Calculated properties

## Lu₆PtGe₂Si₈ (No. 25), compare: mixture
LDA against the same mixture relaxed again results
LDA energy relative to the mixture of competing phases: 20 meV atom⁻¹

## Sc₄V₆C₉ (No. 8), compare: mixture
LDA against the same mixture relaxed again results
LDA energy relative to the mixture of competing phases: 83 meV atom⁻¹

## BeAl₂SiO₆ (No. 33), compare: mixture
LDA against the same mixture relaxed again results
LDA energy relative to the mixture of competing phases: 10 meV atom⁻¹

## Al₃O₄(OH) (No. 9), compare: mixture
LDA against the same mixture relaxed again results
LDA energy relative to the mixture of competing phases: 34 meV atom⁻¹

## Ta₈CuAu₃ (No. 47), compare: mixture
LDA against the same mixture relaxed again results
LDA energy relative to the mixture of competing phases: 24 meV atom⁻¹

## TiNb₁₀VB₂₄ (No. 187), compare: mixture
LDA against the same mixture relaxed again results
LDA energy relative to the mixture of competing phases: -14 meV atom⁻¹

## Li₇Hf₁₄N₁₈ (No. 12), compare: mixture
LDA against the same mixture relaxed again results
LDA energy relative to the mixture of competing phases: -1 meV atom⁻¹

## CaZrSb₂ (No. 166), compare: mixture
LDA against the same mixture relaxed again results
LDA energy relative to the mixture of competing phases: 21 meV atom⁻¹

## TiV₂ZnC₂ (No. 194), compare: mixture
LDA against the same mixture relaxed again results
LDA energy relative to the mixture of competing phases: 11 meV atom⁻¹

## Cu3VO4 (I-42m), compare: mixture
LDA against the same mixture relaxed again results
LDA energy relative to the mixture of competing phases: -2 meV atom⁻¹